Simulation summary

Compound	Symmetry	Case	Functional	Result	experiment
rhombohedral TaNi₄CuZn₂Al₂	R3̄m	-	r2SCAN	theoretical density 8.84 g/cm3; E_hull (compound itself excluded from the hull) 29 meV per atom; cohesive energy Ec 4.44 eV per atom; total DOS at the Fermi energy 0.44 per eV per atom	-
triclinic Cu₅Co₁₃O₂₄	P1	-	r²SCAN+U	theoretical density 6.10 g/cm3	-
orthorhombic SrNb₂O₅	Cmmm	-	r2SCAN	theoretical density 5.92 g/cm3; E_hull (compound itself excluded from the hull) 30 meV per atom; cohesive energy Ec 6.60 eV per atom; total DOS at the Fermi energy 0.20 per eV per atom	-
SrIr2O5	P-1	-	r²SCAN+rVV10	theoretical density 8.20 g/cm3; E_hull (compound itself excluded from the hull) 94 meV per atom; cohesive energy Ec 5.39 eV per atom	-
orthorhombic Ba₂RuO₆	Cmcm	-	r2SCAN	theoretical density 6.03 g/cm3; E_hull (compound itself excluded from the hull) 73 meV per atom; cohesive energy Ec 4.91 eV per atom; total DOS at the Fermi energy 0.39 per eV per atom	-
orthorhombic GdIrO₃	Pnma	-	r2SCAN	theoretical density 11.17 g/cm3; E_hull (compound itself excluded from the hull) 85 meV per atom; cohesive energy Ec 6.16 eV per atom	-
MoBr2	P21/c	-	r²SCAN+U+rVV10	theoretical density 4.75 g/cm3; E_hull (compound itself excluded from the hull) 204 meV per atom	MoBr2 (Cmce): density 4.88 g/cm³ (290.65 K)
monoclinic Sc₃MgPtP₅	P2₁/m	-	r²SCAN+rVV10	theoretical density 4.69 g/cm3; cohesive energy Ec 5.07 eV per atom; total DOS at the Fermi energy 0.147 per eV per atom	-
tetragonal Ca₃N₂	I4/m	-	r2SCAN	theoretical density 2.08 g/cm3; E_hull (compound itself excluded from the hull) 176 meV per atom; cohesive energy Ec 3.94 eV per atom; total DOS at the Fermi energy 0.25 per eV per atom	Ca3N2 (β, pseudohexagonal): density 2.67 g/cm³ (theoretical (X-ray) density)
triclinic Cu₂Hg₂O₅	P1̄	-	r²SCAN+rVV10	theoretical density 9.16 g/cm3; E_hull (compound itself excluded from the hull) 62 meV per atom; cohesive energy Ec 3.18 eV per atom	-
rhombohedral Pd₃H₂	R3̄c	-	r2SCAN	theoretical density 10.57 g/cm3; E_hull (compound itself excluded from the hull) 27 meV per atom; cohesive energy Ec 3.46 eV per atom; total DOS at the Fermi energy 0.26 per eV per atom	-
trigonal Nb₂C	P3̄m1	NM calculation	r2SCAN	theoretical density 7.75 g/cm3; cohesive energy Ec 7.41 eV per atom; total DOS at the Fermi energy 0.274 per eV per atom	Nb2C (Mo2C type, P-3m1): density 7.85 g/cm³ (x-ray); Nb2C (hexagonal, P63/mmc): cohesive energy 8.1 eV per atom (atomization energy from thermochemical data at 298 K)
orthorhombic LaNiSn	Pnma	-	r2SCAN	theoretical density 7.81 g/cm3; cohesive energy Ec 4.60 eV per atom; total DOS at the Fermi energy 0.684 per eV per atom	-
cubic Co₁₈Ni₈Sn	Im3̄m	-	r2SCAN	theoretical density 8.98 g/cm3; E_hull (compound itself excluded from the hull) 96 meV per atom; cohesive energy Ec 4.59 eV per atom; total DOS at the Fermi energy 0.91 per eV per atom	-
trigonal MgBe₂P₂	P3̄m1	-	r2SCAN	theoretical density 2.43 g/cm3; E_hull (compound itself excluded from the hull) -81 meV per atom; cohesive energy Ec 3.79 eV per atom	-
monoclinic Li₂Ni₃O₅	C2/m	-	r²SCAN+U	theoretical density 5.28 g/cm3; E_hull (compound itself excluded from the hull) 16 meV per atom; total DOS at the Fermi energy 0.18 per eV per atom	-